Calculated properties

formula	case	functional	remark	isotropic As-75 hyperfine coupling constant of the atom with the largest spin density, charge state +1 [MHz]
a regular As-As bond with added 2 H near the interface of Al2O3 on As-terminated In0.5Ga0.5As(001)	1.2 Å into the In0.5Ga0.5As from interface 2, the lower As-terminated (001) face of In0.5Ga0.5As against Al2O3	HSE06	one site in one model; this method missed its lab check	72.1